Simulation summary

According to rev-vdW-DF2, the band of the antisymmetric B-H stretch of BH2 bonded to two Ge (one mode per cell) at the reacting site after the step BH3(g) → BH2* + H* (at the two atoms of one dimer (bare Ge and bare Ge)) on adsorbate-free Si(001)-(2x1) (in-plane cell area of 2.4 nm²) (remark: the product may have lower forms) has a harmonic frequency of 2549 cm^-1.